Simulation summary

[SevenNet-0 (machine-learned potential)] ScPd8 in I4/mmm, #139: shear modulus (VRH average) = 33.43 GPa, E_Hill = 93.31 GPa, elastic stiffness coefficient c11 = 201.2 GPa, elastic stiffness coefficient c12 = 108.5 GPa, elastic stiffness coefficient c13 = 136.4 GPa, elastic stiffness coefficient c33 = 174.4 GPa
[PET-MAD-S 1.6 (machine-learned potential)] Zr5Bi in Cmmm, #65: shear modulus (VRH average) = 29.11 GPa, E_Hill = 78.70 GPa, Hill-averaged Poisson ratio = 0.352, longitudinal sound velocity vl (polycrystalline) = 4.008 km s⁻¹, transverse elastic wave velocity in the polycrystal = 1.915 km s⁻¹, ΘD (elastic) = 224.9 K
[DFT (r2SCAN)] CsUF6 in R-3 (remark: doubtful): shear modulus (VRH average) = 7.20 GPa, E_Hill = 18.84 GPa, elastic stiffness coefficient c11 = 38.02 GPa, elastic stiffness coefficient c12 = 11.76 GPa, elastic stiffness coefficient c13 = 3.47 GPa, elastic stiffness coefficient c33 = 34.80 GPa
[PET-OMat-S (machine-learned potential)] Mg4NiRhRu2Sb4 in I222: shear modulus (VRH average) = 34.82 GPa, E_Hill = 91.63 GPa, Hill-averaged Poisson ratio = 0.316, longitudinal sound velocity vl (polycrystalline) = 4.392 km s⁻¹, transverse elastic wave velocity in the polycrystal = 2.279 km s⁻¹, ΘD (elastic) = 281.8 K
[SevenNet-0 (machine-learned potential)] CoPtAgCu in Pmm2, #25, with the lattice vectors of CoNiAgCu: shear modulus (VRH average) = 55.17 GPa, E_Hill = 155.9 GPa, Hill-averaged Poisson ratio = 0.413, longitudinal sound velocity vl (polycrystalline) = 5.227 km s⁻¹, transverse elastic wave velocity in the polycrystal = 2.011 km s⁻¹, ΘD (elastic) = 289.2 K
[PET-OMat-S (machine-learned potential)] In7N2P5 in I-4m2, #119: shear modulus (VRH average) = 35.54 GPa, E_Hill = 91.22 GPa, elastic stiffness coefficient c11 = 131.1 GPa, elastic stiffness coefficient c12 = 29.90 GPa, elastic stiffness coefficient c13 = 53.51 GPa, elastic stiffness coefficient c33 = 96.20 GPa
[PET-OMat-S (machine-learned potential)] CuCoCl3I in P1: shear modulus (VRH average) = 4.66 GPa, E_Hill = 11.15 GPa, Hill-averaged Poisson ratio = 0.196, longitudinal sound velocity vl (polycrystalline) = 1.938 km s⁻¹, transverse elastic wave velocity in the polycrystal = 1.192 km s⁻¹, ΘD (elastic) = 126.0 K
[PET-OMAD-S (machine-learned potential)] GaAlBP3 in Cm, #8, with the lattice vectors of GaAlBAs3: shear modulus (VRH average) = 51.68 GPa, E_Hill = 118.2 GPa, Hill-averaged Poisson ratio = 0.143, longitudinal sound velocity vl (polycrystalline) = 6.588 km s⁻¹, transverse elastic wave velocity in the polycrystal = 4.251 km s⁻¹, ΘD (elastic) = 517.0 K
[PET-OMat-S (machine-learned potential)] MnSnPb in Ima2, #46: shear modulus (VRH average) = 37.10 GPa, E_Hill = 93.49 GPa, Hill-averaged Poisson ratio = 0.260, longitudinal sound velocity vl (polycrystalline) = 3.417 km s⁻¹, transverse elastic wave velocity in the polycrystal = 1.946 km s⁻¹, ΘD (elastic) = 231.5 K
[rev-vdW-DF2] BS (boron monosulfide) in P-3m1, #164: shear modulus (VRH average) = 40.32 GPa, E_Hill = 98.16 GPa, elastic stiffness coefficient c11 = 299.6 GPa, elastic stiffness coefficient c12 = 37.94 GPa, elastic stiffness coefficient c13 = 10.26 GPa
[MACE-MPA-0 (machine-learned potential)] Ca2Rh2Zn in Immm: shear modulus (VRH average) = 26.00 GPa, E_Hill = 68.62 GPa, Hill-averaged Poisson ratio = 0.320, longitudinal sound velocity vl (polycrystalline) = 4.186 km s⁻¹, transverse elastic wave velocity in the polycrystal = 2.155 km s⁻¹, ΘD (elastic) = 261.1 K
[PET-OMat-S (machine-learned potential)] Hf4RuAg3 in P4/mmm, #123: shear modulus (VRH average) = 35.79 GPa, E_Hill = 98.02 GPa, elastic stiffness coefficient c11 = 156.7 GPa, elastic stiffness coefficient c12 = 106.5 GPa, elastic stiffness coefficient c13 = 110.7 GPa, elastic stiffness coefficient c33 = 155.0 GPa
[PET-OMat-S (machine-learned potential)] Y3PdCd2 in P4/mmm, #123: shear modulus (VRH average) = 24.98 GPa, E_Hill = 66.40 GPa, elastic stiffness coefficient c11 = 91.30 GPa, elastic stiffness coefficient c12 = 52.06 GPa, elastic stiffness coefficient c13 = 53.92 GPa, elastic stiffness coefficient c33 = 81.25 GPa
[PET-OMat-S (machine-learned potential)] Y2BiS in Fd-3m, #227: shear modulus (VRH average) = 36.13 GPa, E_Hill = 91.30 GPa, elastic stiffness coefficient c11 = 151.7 GPa, elastic stiffness coefficient c12 = 20.62 GPa, elastic stiffness coefficient c44 = 23.70 GPa, Hill-averaged Poisson ratio = 0.263
[PET-OMat-S (machine-learned potential)] CaCuBi in P63mc, #186: shear modulus (VRH average) = 28.63 GPa, E_Hill = 71.29 GPa, ΔE relative to P63/mmc = -14.59 meV per atom, Hill-averaged Poisson ratio = 0.245, longitudinal sound velocity vl (polycrystalline) = 3.454 km s⁻¹, transverse elastic wave velocity in the polycrystal = 2.008 km s⁻¹
[SevenNet-l3i5 (machine-learned potential)] RuCu2Al3 in P-3m1, #164: shear modulus (VRH average) = 37.02 GPa, E_Hill = 102.5 GPa, elastic stiffness coefficient c11 = 222.8 GPa, elastic stiffness coefficient c12 = 129.0 GPa, elastic stiffness coefficient c13 = 99.69 GPa, elastic stiffness coefficient c33 = 236.0 GPa
[MACE-MPA-0 (machine-learned potential)] SrCaPb2Se4 in Imma, #74: shear modulus (VRH average) = 25.17 GPa, E_Hill = 63.10 GPa, Hill-averaged Poisson ratio = 0.253, longitudinal sound velocity vl (polycrystalline) = 3.570 km s⁻¹, transverse elastic wave velocity in the polycrystal = 2.053 km s⁻¹, ΘD (elastic) = 218.9 K
[PET-OMat-S (machine-learned potential)] MgNi5Sn in P4/mmm, #123, with the lattice vectors of MgPd5Sn: shear modulus (VRH average) = 16.66 GPa, E_Hill = 41.59 GPa, elastic stiffness coefficient c11 = 43.45 GPa, elastic stiffness coefficient c12 = 8.30 GPa, elastic stiffness coefficient c13 = 27.98 GPa, elastic stiffness coefficient c33 = 48.41 GPa
[PET-OMat-S (machine-learned potential)] MgZn5SeTe5 in P3m1: shear modulus (VRH average) = 18.76 GPa, E_Hill = 49.00 GPa, elastic stiffness coefficient c11 = 73.71 GPa, elastic stiffness coefficient c12 = 30.32 GPa, elastic stiffness coefficient c13 = 23.68 GPa, elastic stiffness coefficient c33 = 76.37 GPa
[PET-OMat-S (machine-learned potential)] Pd2Co13 in P-1, #2: shear modulus (VRH average) = 84.14 GPa, E_Hill = 218.0 GPa, Hill-averaged Poisson ratio = 0.295, longitudinal sound velocity vl (polycrystalline) = 5.555 km s⁻¹, transverse elastic wave velocity in the polycrystal = 2.993 km s⁻¹, ΘD (elastic) = 440.2 K
[Stillinger-Weber (force field)] CdZn3Se2Te2 in Pmm2, #25: shear modulus (VRH average) = 25.06 GPa, E_Hill = 65.93 GPa, Hill-averaged Poisson ratio = 0.315, longitudinal sound velocity vl (polycrystalline) = 4.070 km s⁻¹, transverse elastic wave velocity in the polycrystal = 2.114 km s⁻¹, ΘD (elastic) = 235.6 K
[SevenNet-0 (machine-learned potential)] Co2Ni in C2/m, #12: shear modulus (VRH average) = 64.28 GPa, E_Hill = 169.8 GPa, Hill-averaged Poisson ratio = 0.321, longitudinal sound velocity vl (polycrystalline) = 5.202 km s⁻¹, transverse elastic wave velocity in the polycrystal = 2.671 km s⁻¹, ΘD (elastic) = 402.4 K
[Stillinger-Weber (force field)] Hg2Cd3Se3Te2 in Cm: shear modulus (VRH average) = 21.70 GPa, E_Hill = 56.59 GPa, Hill-averaged Poisson ratio = 0.304, longitudinal sound velocity vl (polycrystalline) = 3.371 km s⁻¹, transverse elastic wave velocity in the polycrystal = 1.790 km s⁻¹, ΘD (elastic) = 191.3 K
[PET-OMAD-S (machine-learned potential)] Ti2ZrSiGe5 in C2, #5: shear modulus (VRH average) = 76.15 GPa, E_Hill = 187.8 GPa, Hill-averaged Poisson ratio = 0.233, longitudinal sound velocity vl (polycrystalline) = 5.730 km s⁻¹, transverse elastic wave velocity in the polycrystal = 3.379 km s⁻¹, ΘD (elastic) = 442.4 K